DFT results

| compound | system | method | remark | lg k_f at 125 °C, k_f in s⁻¹ | lg k_f at 400 °C, k_f in s⁻¹ |
|---|---|---|---|---|---|
| Si dangling bond with mixed back-bonding (two O, one Si) near SiO2-covered Si(001), model 2 | 0.9 Å into the amorphous SiO2 from interface 1, total charge 0, reaction: Si-F → bare Si + F in a nearby bond | HSE06 + transition-state theory with a kT/h prefactor | one path at one site in one model; a route with other bond changes is lower; not checked against measurements | -26.7 | -10.3 |
| Si dangling bond with one Ge, one O and one Si neighbour near the interface of HfO2/SiO2 on (001)-oriented Si0.5Ge0.5 strained to Si | 0.4 Å into the Si0.5Ge0.5 from interface 4, the lower (001) face of Si0.5Ge0.5 against SiO2, total charge 0, reaction: among the atoms of Si• + HF, a step that breaks Hf-F and forms Si-F | HSE06 + transition-state theory with a kT/h prefactor | one path at one site in one model; a more direct path may be much lower; the reactants have a lower arrangement; not checked against measurements | -7.2 | 1.2 |
| Ga DB backed by three N atoms near the interface of SiO2 with the polar faces of Al0.25Ga0.75N | 0.6 Å into the Al0.25Ga0.75N from interface 1, the metal face, (0001), of Al0.25Ga0.75N against SiO2, total charge 0, reaction: among the atoms of Ga-Cl + H2O, a step that breaks Al-Cl and forms Al-O | RPBE + transition-state theory with a kT/h prefactor | one path at one site in one model; a more direct path may be much lower; may include a change elsewhere in the stack; the reactants have a lower arrangement; not checked against measurements | 7.2 | 9.8 |